Calculated properties

formula & symmetry & method & remark & ΔE relative to Pmn21 [meV atom⁻¹] \\
\hline
CaMgF$_4$ & No. 36 & PET-MAD-S 1.6+D3(BJ) (machine-learned potential) & - & -59.71 \\
ordered Ga$_{0.5}$Al$_{0.5}$N & No. 156 & PW91 & doubtful: it includes the strain energy of another functional's geometry & 3.65 \\
HGaO$_2$ & No. 198 & r²SCAN & doubtful: it includes the strain energy of another functional's geometry & 102.9 \\
TiNbO$_4$ & No. 119 & MACE-MPA-0 (machine-learned potential) & - & -17.16 \\